When (1,3-cyclohexadiene)(p-cymene)ruthenium adsorbed on a full inhibitor layer of acetic acid (bound by AcOH + OH* → C2H3O2* + H2O; 0.7 per nm²) on methylated a-SiO2 slab modeling SiOCH, bearing 2.8 Si-CH3 groups and 1.4 OH groups per nm² (1.45 nm² cell, gas at 10 Pa) is calculated with transition-state theory on HSE06-D3(BJ)//r2SCAN+rVV10 (remark: not checked against measurements; one patch of a glass that a learned potential made; the slab may have a lower form; with estimated vibrations), the log10(equilibrium coverage) of the molecularly adsorbed species at 250 °C, as a fraction of sites and with reactions neglected is -7.4.